Relaxed structures from a DFT study of the aqueous cleavage of the Sn-O bond of Sn(OH)3-OSn(OH)2CH3 (a cluster model of a tin-oxo resist) by acid hydrolysis with H3O⁺; 3 further explicit waters, hydrolysis

They can include metastable forms and fragments. Learned potentials proposed many of the starting structures.

The products' complex (1 C, 17 H, 10 O and 2 Sn atoms, charge +1, singlet), relaxed in B3LYP-D4 in a continuum of water:
30
pbc="F F F"
C -3.271 0.117 -2.592
Sn -1.519 -0.026 -1.404
O -0.958 -1.653 -0.344
O 0.14 1.112 -1.605
O -1.856 0.999 0.35
Sn 1.84 0.32 2.084
O 1.395 0.318 4.051
O 3.284 -1.087 2.157
O 2.01 0.214 -0.097
O 0.165 1.648 1.697
O -0.515 -1.182 -3.264
O 0.342 -1.254 1.821
O 3.043 1.939 2.082
H -3.528 -0.892 -2.938
H -4.066 0.541 -1.966
H -3.039 0.776 -3.44
H -0.612 -2.378 -0.89
H 0.469 1.145 -2.518
H 0.739 1.001 4.262
H 2.905 -1.968 2.304
H 2.226 -0.672 -0.432
H 0.435 2.516 1.353
H -0.326 -1.269 2.527
H -0.153 -1.394 0.932
H -1.036 -1.929 -3.604
H 0.375 -1.539 -3.102
H 1.265 0.589 -0.693
H -2.566 0.62 0.891
H -0.671 1.342 1.149
H 3.486 2.045 1.225

The reactants' complex (1 C, 17 H, 10 O and 2 Sn atoms, charge +1, singlet), relaxed in B3LYP-D4 in a continuum of water:
30
pbc="F F F"
C -2.706 -0.785 -1.39
Sn -1.03 0.442 -0.936
O 0.632 1.597 -1.102
O -1.484 1.415 0.833
O 0.216 -0.972 0.079
Sn 1.597 -0.917 1.708
O 0.664 -2.466 2.622
O 2.944 -2.03 0.689
O 2.311 0.915 0.707
O 0.135 0.489 2.549
O -2.001 2.174 -2.174
O -0.07 -0.356 -2.954
O 2.875 -0.353 3.171
H -2.988 -0.62 -2.438
H -2.409 -1.828 -1.222
H -3.52 -0.496 -0.712
H 0.423 2.539 -0.999
H -2.404 1.27 1.107
H -0.066 -2.15 3.178
H 2.577 -2.324 -0.159
H 3.197 0.808 0.321
H -0.551 0.907 1.891
H -0.225 -1.297 -3.143
H 0.892 -0.23 -3.012
H -2.591 1.877 -2.888
H -1.386 2.806 -2.586
H 1.693 1.234 -0.046
H -0.109 -1.879 -0.044
H 0.546 1.216 3.045
H 2.838 -0.987 3.905
